Computed values

m-ZrO2, Se-on-O substitution, charge +1, spin 1/2, on the O site with 3 Zr at a mean 2.09 Å, about C1 symmetry | r2SCAN on HSE06 geometries (remark: this charge is never the stable one) | net spin on all the O atoms 0.44 electrons | net spin on all the Se atoms 0.51 electrons | net spin on all the Zr atoms 0.05 electrons